Formula & Symmetry & Method & Unscreened plasma energy of free electrons [eV] & Least unscreened plasma energy over polarisations [eV] & Lowest plasmon [eV] & Plasmonic quality −ε1/ε2 at 633 nm & Sunlight absorbed by an opaque piece [%] & Daylight through a 10 nm film [%] \\
\hline
Sc2Pd3Zn2 & C2/m & r2SCAN & 4.32 & 3.71 & 10.87 & 0.47 & 41 & 40 \\
La2Mg3Cu2Al & Cm & r2SCAN & 3.08 & 2.73 & 11.92 & 0.32 & 36 & 19 \\